Crystal	Space group	Functional	Remark	Density of states within about 0.2 eV of the Fermi level [states/eV per atom]
Ba2RhZnSe6	Fm-3m	SOGGA11	doubtful	1.344